Calculated properties

crystal & space group & theory & remark & result \\
\hline
Co6HfZr5 & Immm & r²SCAN & - & magnitude of ms(Hf) with SOC 0.20 μ_B; magnitude of ms(Zr) with SOC 0.20 μ_B; magnitude of ms(Co) with SOC 1.48 μ_B; total ms (with SOC) 5.94 μB per formula unit \\
F4LuRb & Cmcm & HSE06 & - & calculated Eg 8.1 eV \\
OSc4SnZn & Cmcm & r²SCAN & - & mean net atomic charge of Sc from Bader analysis 1.46 e; mean net atomic charge of Zn from Bader analysis -2.14 e; mean net atomic charge of Sn from Bader analysis -2.18 e; mean net atomic charge of O from Bader analysis -1.54 e \\
GeNiS3 & C2/m & r2SCAN+rVV10 & - & Ni–S nearest-neighbor distance 2.20 angstrom; Ge–S nearest-neighbor distance 2.21 angstrom \\
GdK2O8RbTa2 & P-3m1 & r²SCAN & - & Weiss temperature -1.0 K \\
Ga4NbRu5 & P4/mmm & r²SCAN & - & bulk resistivity times mean free path along the axis where the product is largest 38.8 ×10⁻¹⁶ Ω m² \\
Cl5MnRb3 & I4/mcm & r2SCAN+U+rVV10 & - & electron effective mass m* 25.00 m_e \\
B6CaFe2 & Immm & r²SCAN & metallic, and in good metals electrons carry most of the heat & B/G 1.25; speed of sound (longitudinal) 9.68 km s⁻¹; shear-wave speed cs 6.03 km s⁻¹; average acoustic velocity 6.64 km s⁻¹; Debye temperature θD 954 K; κ_min 2.8 W m-1 K-1 \\